Task: estimate the PBEsol result for AuRbCsBr (space group F4̄3m, cubic).
Answer: C44 7.91 GPa, ν (Hill average) 0.259, isotropic aggregate VP 2.176 km s⁻¹, aggregate shear-wave velocity VS 1.242 km s⁻¹ and Debye temperature from elastic constants 124.6 K